Simulation summary

[r2SCAN meta-GGA] SrPdAgSn2 (I-4m2, No. 119): states at Fermi level with spin-orbit coupling = 0.44 per eV per atom
[r2SCAN+rVV10] Tl2HgSiSe4 (I-42m, No. 121): bulk over shear modulus = 2.51, longitudinal sound speed = 2.61 km/s, transverse sound speed = 1.33 km/s, mean sound speed = 1.49 km/s, Debye temperature = 149 K, minimum lattice thermal conductivity = 0.33 W/(m K)